Q: What does r²SCAN give for the Va_Ga–F_i pair in wurtzite GaN (M_tot = 1 μ_B at q = -1, M_tot = 0 μ_B at q = -2) (remark: the spin is unsure; such energies were too low in their lab check)?
A: The vertical optical emission energy, conduction band to defect, charge -1 before capture is 0.36 eV, the vertical electron photoionization energy of the defect in charge state -2 is 1.21 eV, the vertical PL energy, valence band hole captured by the defect at q = -2 is 1.16 eV and the vertical optical transition energy for hole ionization at q = -1 is 2.01 eV.

Task: estimate the r2SCAN+rVV10 result for a polar o-phase (Pca21) HfO2 (010) film with 6 layers of metal ions and vacuum on both sides (polar axis c, 2×1 cell, bare, doped with 2 N for O and 1 O vacancy per 53 Å² cell, dopants in the middle layers) (remark: not checked against measurements; the doped film is only metastable).
Answer: mean cation coordination number of N 4, average N bond length 2.125 Å, average Bader charge of N -1.66 e, minimum distance between nitrogen atoms 3.50 Å, separation of the closest N–V_O pair 3.89 Å and average change in the vectors between bonded atoms far from any dopant 0.11 Å

Task: estimate the r²SCAN result for Sc on Ta's site in TaN in P-6m2.
Answer: net Bader charge of scandium 1.60 e, magnetic moment on the Sc atom 0 μ_B, shortest Sc-N interatomic distance 2.27 Å and shortest Sc-Ta interatomic distance 2.87 Å

Task: estimate the rev-vdW-DF2 result for NH2 on acac-precovered Mo(110) (2.3 acac/nm²) (1.75 nm² cell, acac: acetylacetonate) (remark: the layer rearranges into a lower form than its reference).
Answer: shortest interfacial N–Mo bond, adsorbate N to surface Mo 2.17 Å and d_N–H of the adsorbed species 1.02 Å

Q: What does G0W0@ωB97X-D3(BJ)//ωB97X-D3(BJ) give for gaseous SMe (name: methanethiyl radical) (remark: not checked against measurements)?
A: The binding energy of occupied level 7, counted from the highest, with levels of like energy grouped is 15.5 eV, the binding energy of occupied level 8, counted from the highest, with levels of like energy grouped is 19.9 eV, the binding energy of occupied level 9, counted from the highest, with levels of like energy grouped is 20.7 eV, the binding energy of occupied level 10, counted from the highest, with levels of like energy grouped is 24.5 eV and the binding energy of occupied level 11, counted from the highest, with levels of like energy grouped is 24.9 eV.

Task: estimate the ωB97M-V//r2SCAN+rVV10 result for the reaction Y* + 3 CF3COOH(g) → Y vacancy holding 3 H + Y(CF3COO)3(g) at a top Y atom (originally bonded to 5 O) on clean bixbyite Y2O3(111) (lateral cell area of 1.94 nm²) (remark: r2SCAN+rVV10 missed its lab check on which materials etch).
Answer: overall reaction energy, normalised to the number of atoms removed -0.89 eV

Task: estimate the r2SCAN+rVV10 with PBEsol's Born charges and ε∞ result for rock-salt MgO with 8 Zn for Mg in 16 formula units (one quasi-random cell, stress-free, space group P1, pseudocubic axes a ≤ b ≤ c, single domain at 0 K and fixed strain) (remark: this method missed its lab check; r2SCAN+rVV10 misses the rise in permittivity seen in real (Be,Mg)O films).
Answer: smallest principal value of the zero-frequency dielectric tensor 14.4, intermediate principal component of the diagonalized static dielectric tensor 14.8 and static dielectric constant ε_s (largest principal component) 16.0

Q: What does HSE06 on r2SCAN geometries give for a Ga atom (bonded to 5 O; to 4 O without the defect; 3.14 Å from the defect) at interstitial H (charge -1; as a hydroxyl; nearest metals In at 2.4 Å, Ga at 2.6 Å, In at 2.8 Å, Ga at 3.1 Å and Ga at 3.3 Å) in indium gallium oxide (amorphous, 1 In per 1 Ga) (remark: such values missed their lab check; a learned potential made the glass; metals trap two of the electrons, and in HSE06 such forms are almost never as stable as charge +1)?
A: The C_Q (e²qQ/h) of ⁷¹Ga is 21.1 MHz.

Task: estimate the DD-PBE0 on HSE06 geometries result for the Ge_Al–Hf_Al pair in 2H-AlN (charge -1, spin 1/2, about Cs symmetry, nucleus: N with 4 Al at 1.89 to 1.91 Å, 3.5 Å from the atom with the most spin, mean of 2 alike).
Answer: a_iso(¹⁴N) 6.35 MHz, ¹⁴N dipolar HFCC A_dip (A∥ = A_iso + 2A_dip) 0.54 MHz, ¹⁴N NQCC 0.17 MHz and ∫(ρ↑ − ρ↓) dV over the atom's Voronoi cell 0.022 electrons

Q: What does r2SCAN + T-matrix give for Pd_Ge in zinc-blende GeSi (ordered host, defect in charge state 0) (remark: not checked against measurements; rough, as its electronic state depends on the k-points; the real, disordered material conducts heat much less well; rough, as an atom is too loosely held to be harmonic)?
A: The lowest phonon scattering resonance frequency (sharp or broad) from phase-shift analysis is 0.79 THz.

Task: estimate the DD-PBE0 on HSE06 geometries result for B on N's site in h-BN in P63/mmc (at the measured lattice, charge +1, spin 1/2, about C1 symmetry, nucleus: N with 3 B at 1.44 to 1.47 Å, 2.56 Å from the atom with the most spin) (remark: the state is in doubt).
Answer: a_iso(¹⁴N) 14.6 MHz, ¹⁴N dipolar HFCC A_dip (A∥ = A_iso + 2A_dip) 3.53 MHz, ¹⁴N NQCC -0.34 MHz and ∫(ρ↑ − ρ↓) dV over the atom's Voronoi cell 0.056 electrons

Q: What does PBEsol ΔSCF on HSE06 geometries give for a Si atom (bonded to 4 O at 1.58 to 1.70 Å; 2.3 Å from the defect's centre; 0.9 Å into the amorphous SiO2 from the interface) at interstitial H (charge +1; 1.7 Å into the amorphous SiO2 from the interface) in a stack of non-crystalline Hf0.5Zr0.5O2 layer over a non-crystalline SiO2 underlayer (remark: atoms' shifts narrowly missed their lab check; one small model of the interface; the frozen core made Si's shifts 12% too large in test molecules)?
A: The defect-induced shift in the Si 2p binding energy of the same atom is 0.96 eV, the Si 2p ΔBE, initial-state part (with defect minus without, same atom) is 0.90 eV and the final-state relaxation contribution to the Si 2p BE shift vs. the same atom with no defect is 0.06 eV.

Q: What does HSE give for Ta_Hf defect near the interface between amorphous HfO2 and the amorphous SiO2 beneath it (interface 2, depth 0.1 Å into a-HfO2, 7 oxygen neighbors) (remark: one site in one model; a metastable level; the glass itself may hold the carrier; includes a wider rearrangement of the stack; not converged with the cell's size; this method missed its lab check)?
A: The Franck–Condon (vertical) transition level from charge -2 to -3, above E_v of a-HfO2 is 5.61 eV, the E_rel (q: -2 → -3, after the vertical transition) is 0.99 eV, the Franck–Condon (vertical) transition level from charge -3 to -2, above E_v of a-HfO2 is 3.58 eV, the E_rel (q: -3 → -2, after the vertical transition) is 1.04 eV and the mass-weighted displacement ΔQ between charge states -2 and -3 is 2.6 amu^½ Å.

Task: estimate the RPBE//rev-vdW-DF2 result for TiF3 adsorbed on the (131) surface of C54-phase TiSi2 with mixed Si/Ti termination (lattice parameters a < b < c) (remark: the same calculation in rev-vdW-DF2 missed its lab check on binding energies).
Answer: harmonic ΔG_ads at 200 °C, 10 Pa -1.66 eV, harmonic ΔG_ads at 300 °C, 10 Pa -1.39 eV and harmonic ΔG_ads at 400 °C, 10 Pa -1.11 eV

Q: What does HISS give for the F_O–S_O pair in α-quartz SiO2 (net magnetization 1 μB (q = 0), 0 μB (q = -1), metastable geometry for q = -1) (remark: one charge is never the lowest (negative U))?
A: The mass-weighted displacement ΔQ between charge states 0 and -1 is 8.13 amu^½ Å and the largest shift in atomic position between the relaxed 0 and -1 charge states is 0.62 Å.

Q: What does r2SCAN+rVV10 give for the etch step (*N)2Si(OH)2 + H2O(g) → (*N)Si(OH)3 + *NH (H2O breaking the Si-N back bond; once the site has reacted with 1 H2O) on β-Si3N4(10-10) with 4.5 NH2 and 4.5 NH per nm² (1.32 nm² cell) (remark: not checked against measurements)?
A: The adsorption energy E_ads before reaction (negative = exothermic) is -0.66 eV, the reaction energy ΔE_r (product relative to isolated reactants) is -0.28 eV and the energy of reaction from isolated reactants to product at the most favorable site sampled is -0.57 eV.

Q: What does ωB97M-V with measured sublimation enthalpies give for the reaction Cu(P(CH3)3)Cp(g) + 1/2 O2(g) + NH3(g) → Cu(s) + CpH(g) + P(CH3)3(g) + 1/2 N2(g) + H2O(g) (remark: this method missed its lab check)?
A: The Δ_rH(298 K) is -2.14 eV.

Task: estimate the r²SCAN result for Zn_i diffusion in nickel silicide (Ni2Si) in Pnma, No. 62 (cell setting with b < a < c) (remark: not checked against measurements).
Answer: E_m along [010] 0.84 eV, 3D migration barrier 1.15 eV, formation energy of the highest transition state for Zn migration, referenced to bulk Zn 4.65 eV, relative energy of the true interstitial configuration, referenced to the most stable configuration with the atom on a host site 0.62 eV and diffusion barrier between interstitial sites, excluding paths that rest on a host atom's site 0.55 eV

Q: What does rev-vdW-DF2 give for the reaction Rh(C2H4)2(Cp)* → Rh(C2H4)2* + (Cp)* on Rh(100) (remark: this method missed its lab check; the barrier may be too low, as DFT didn't follow the whole path)?
A: The transition-state energy referenced to the vapour-phase reactant is -3.20 eV.

Q: What does HSE give for the Ga_Hf–Sc_Hf pair in hafnium zirconium oxide (HfZrO4) in Pc, No. 7 (polar orthorhombic phase, Hf and Zr in alternate (001) planes, charge -1, spin 1/2, about C1 symmetry, nucleus: Hf with 7 O at 2.03 to 2.26 Å, 3.75 Å from the atom with the most spin) (remark: this charge is never the stable one)?
A: The ∫(ρ↑ − ρ↓) dV over the atom's Voronoi cell is -0.001 electrons and the d-orbital spin population in the atom's PAW sphere is -0.001 electrons.

Task: estimate the rev-vdW-DF2 result for CHF3 adsorbed on bare Ta(110) (coverage 0.81 per nm², intact) (remark: the same calculation in r2SCAN+rVV10 missed its lab check; the program warned about an electronic state).
Answer: adsorption energy E_ads (negative = exothermic) -0.15 eV

Q: What does r²SCAN give for an In atom (bonded to 5 O; 3.55 Å from the defect) at interstitial H (charge +1; as a hydroxyl; nearest metals Ga at 2.5 Å, In at 2.6 Å, In at 2.8 Å, In at 3.1 Å and In at 3.3 Å) in amorphous In-Ga-Zn-O (In:Ga:Zn = 3:2:1) (remark: not checked against measurements; a learned potential made the glass; without the cell's charged background, about 0.2 eV higher per unit of positive charge; with the core hole its sign may differ)?
A: The initial-state In 1s binding energy relative to the average for indium in the defect-free film is 0.00 eV and the initial-state contribution to the In 1s binding energy shift, referenced to the same atom with no defect present is 0.04 eV.

Q: What does LAK on r2SCAN+rVV10 geometries give for N-doped 2H-MoTe2 (P63/mmc) with 1% of Te sites substituted (2.6×10²⁰ cm⁻³) (bulk layered compound, periodic impurities in the neutral charge state, lattice vectors from r2SCAN+rVV10 before doping, SOC off) (remark: not checked against measurements)?
A: The energy shift of the bottom of the conduction band on doping, with the cores of the host atoms lined up is 0.030 eV, the CBM spectral weight is 92 %, the N-projected weight of the conduction-band edge is 0.2 % and the conduction band edge spin splitting (minority minus majority) is 0.017 eV.

Q: What does rev-vdW-DF2 give for a CH3 adsorbate on Si-terminated NbSi2(10-12) bearing 5.2 I atoms nm⁻² (simulation cell of 1.53 nm² in the surface plane)?
A: The shortest interfacial C–Si bond, adsorbate C to surface Si is 1.90 Å and the d_C–H of the adsorbed species is 1.10 Å.